Crystal  System  Method  Remark  Result
amorphous Ga-Zn mixed oxide with a molar Ga-to-Zn ratio of 1:1  Ga atom (bonded to 4 O; 2.36 Å from the defect) at interstitial H (charge -1; as a hydroxyl; nearest metals Ga at 2.4 Å, Zn at 2.5 Å, Zn at 2.5 Å, Ga at 2.8 Å and Ga at 3.0 Å)  HSE06 on r2SCAN geometries  such values missed their lab check; a learned potential made the glass; metals trap two of the electrons  quadrupole coupling C_Q of ⁷¹Ga -20.5 MHz
amorphous oxide with a metal composition of In:Ga:Zn = 2:3:1  Ga atom (bonded to 4 O; 3.38 Å from the defect) at interstitial H (charge +1; as a hydroxyl; nearest metals Ga at 2.5 Å, In at 2.6 Å, Ga at 2.7 Å, In at 2.9 Å and Ga at 2.9 Å)  LAK on r2SCAN geometries  such values missed their lab check; a learned potential made the glass; the sign means little, as η is near 1  quadrupole coupling C_Q of ⁷¹Ga 12.6 MHz
amorphous oxide with a metal composition of In:Ga:Zn = 1:3:2  Ga atom (with a share of the trapped electrons; neighbours O at 1.89, 1.89 and 1.91 Å; nearest metal Ga at 2.38 Å; 1.74 Å from the defect) at an O vacancy holding one H (charge -1; as H on metal; the missing O was bonded to 2 Ga and 1 Zn; nearest metals Ga at 1.5 Å, Ga at 1.7 Å, Zn at 2.3 Å, Ga at 3.2 Å and Ga at 3.3 Å)  HSE06 on r2SCAN geometries  such values missed their lab check; a learned potential made the glass; metals trap two of the electrons, and in HSE06 such forms are almost never as stable as charge +1  quadrupole coupling C_Q of ⁷¹Ga -25.5 MHz; field-gradient asymmetry η 0.22
amorphous Ga-Zn mixed oxide with a molar Ga-to-Zn ratio of 5:1  Ga atom (neighbours O at 1.78, 1.84, 1.88 and 2.09 Å; nearest metal Ga at 3.11 Å; 1.68 Å from the defect) at an O vacancy (charge +2; the missing O was bonded to 3 Ga; nearest metals Ga at 1.7 Å, Ga at 2.4 Å, Ga at 2.7 Å, Ga at 2.9 Å and Ga at 3.2 Å)  HSE06 on r2SCAN geometries  such values missed their lab check; a learned potential made the glass  quadrupole coupling C_Q of ⁷¹Ga 33.5 MHz; field-gradient asymmetry η 0.55
amorphous Ga-Zn oxide (Ga:Zn = 1:2)  Ga atom (bonded to 4 O; 3.24 Å from the defect) at interstitial H (charge -1; as H on metal; nearest metals Zn at 1.7 Å, Ga at 1.7 Å, Zn at 2.7 Å, Zn at 3.0 Å and Zn at 3.1 Å)  LAK on r2SCAN geometries  such values missed their lab check; a learned potential made the glass; usually not the lowest form at this charge  quadrupole coupling C_Q of ⁷¹Ga 16.7 MHz
amorphous Ga-Zn mixed oxide with a molar Ga-to-Zn ratio of 2:1  Ga atom (bonded to 5 O; 3.85 Å from the defect) at an O vacancy (charge 0; the missing O was bonded to 2 Ga and 1 Zn; nearest metals Ga at 1.4 Å, Ga at 1.5 Å, Zn at 2.1 Å, Zn at 3.1 Å and Ga at 3.1 Å)  LAK on r2SCAN geometries  such values missed their lab check; a learned potential made the glass  quadrupole coupling C_Q of ⁷¹Ga 14.5 MHz
amorphous InGaZnO4 of low density (5.24 g/cm³)  Ga atom (bonded to 4 O; 2.79 Å from the defect) at an O vacancy with one H 4.2 Å away (charge -1; as H on metal; the missing O was bonded to 2 In and 1 Zn; the metals nearest to the vacant site are In at 1.6 Å, In at 1.8 Å, Zn at 2.2 Å, Zn at 2.6 Å and In at 3.4 Å)  LAK on r2SCAN geometries  such values missed their lab check; a learned potential made the glass; metals trap two of the electrons, and in HSE06 such forms are almost never as stable as charge +1  quadrupole coupling C_Q of ⁷¹Ga 20.6 MHz
amorphous In-Ga mixed oxide with a molar In-to-Ga ratio of 1:1  Ga atom (bonded to 6 O; to 5 O without the defect; 3.95 Å from the defect) at interstitial H (charge -1; as H on metal; nearest metals In at 1.8 Å, In at 2.2 Å, In at 2.5 Å, Ga at 3.0 Å and Ga at 3.2 Å)  r²SCAN  such values missed their lab check; a learned potential made the glass; usually not the lowest form at this charge  quadrupole coupling C_Q of ⁷¹Ga -23.7 MHz; field-gradient asymmetry η 0.38
amorphous Ga2O3  Ga atom (bonded to 5 O at 1.86 to 2.08 Å), defect-free, quenched sample 7  r²SCAN  such values missed their lab check; a learned potential made the glass  quadrupole coupling C_Q of ⁷¹Ga -20.2 MHz; field-gradient asymmetry η 0.60
amorphous In-Ga oxide (In:Ga = 1:2)  Ga atom (with a share of the trapped electrons; neighbours O at 1.82, 1.98 and 1.99 Å; nearest metal Ga at 2.42 Å; 1.44 Å from the defect) at an O vacancy (charge 0; the missing O was bonded to 3 Ga; nearest metals Ga at 1.4 Å, Ga at 1.6 Å, Ga at 2.3 Å, In at 3.2 Å and In at 3.7 Å)  LAK on r2SCAN geometries  such values missed their lab check; a learned potential made the glass; includes a lasting rearrangement of the glass  quadrupole coupling C_Q of ⁷¹Ga -31.0 MHz; field-gradient asymmetry η 0.29
amorphous oxide with a metal composition of In:Ga:Zn = 1:1:2  Ga atom (neighbours O at 1.90, 2.00, 2.03, 2.09 and 2.17 Å; H at 1.72 Å; nearest metal In at 2.93 Å; 1.72 Å from the defect) at interstitial H (charge -1; as H on metal; nearest metals Ga at 1.7 Å, Zn at 2.2 Å, In at 2.2 Å, Zn at 2.8 Å and In at 3.1 Å)  LAK on r2SCAN geometries  such values missed their lab check; a learned potential made the glass; usually not the lowest form at this charge; the sign means little, as η is near 1  quadrupole coupling C_Q of ⁷¹Ga 22.4 MHz; field-gradient asymmetry η 0.96
amorphous oxide with a metal composition of In:Ga:Zn = 1:4:1  Ga atom (bonded to 4 O; 3.01 Å from the defect) at an O vacancy holding one H (charge -1; as H on metal; the missing O was bonded to 1 In, 1 Ga and 2 Zn; nearest metals Zn at 1.9 Å, Zn at 2.0 Å, Ga at 2.2 Å, In at 2.2 Å and Ga at 3.4 Å)  HSE06 on r2SCAN geometries  such values missed their lab check; a learned potential made the glass; metals trap two of the electrons, and in HSE06 such forms are almost never as stable as charge +1; includes a lasting rearrangement of the glass  quadrupole coupling C_Q of ⁷¹Ga 9.8 MHz
amorphous In-Ga mixed oxide with a molar In-to-Ga ratio of 1:5  Ga atom (with a share of the trapped electrons; neighbours O at 1.95, 1.96, 1.97 and 2.01 Å; nearest metal Ga at 2.50 Å; 1.85 Å from the defect) at an O vacancy (charge 0; the missing O was bonded to 4 Ga; nearest metals Ga at 1.9 Å, Ga at 1.9 Å, Ga at 2.4 Å, Ga at 2.8 Å and Ga at 3.1 Å)  r²SCAN  such values missed their lab check; a learned potential made the glass; includes a lasting rearrangement of the glass  quadrupole coupling C_Q of ⁷¹Ga 23.0 MHz; field-gradient asymmetry η 0.19
amorphous oxide with a metal composition of In:Ga:Zn = 3:2:1  Ga atom (bonded to 4 O; 3.10 Å from the defect) at an O vacancy (charge +2; the missing O was bonded to 2 In, 1 Ga and 1 Zn; nearest metals In at 2.5 Å, Zn at 2.5 Å, In at 2.6 Å, Ga at 3.1 Å and Ga at 3.1 Å)  r²SCAN  such values missed their lab check; a learned potential made the glass  quadrupole coupling C_Q of ⁷¹Ga 14.1 MHz; field-gradient asymmetry η 0.84
amorphous oxide with a metal composition of In:Ga:Zn = 5:1:3  Ga atom (bonded to 4 O at 1.81 to 1.89 Å) (the lower in coupling of 2 such), non-defective cell, melt-quench realization 5  HSE06 on r2SCAN geometries  such values missed their lab check; a learned potential made the glass  quadrupole coupling C_Q of ⁷¹Ga -13.8 MHz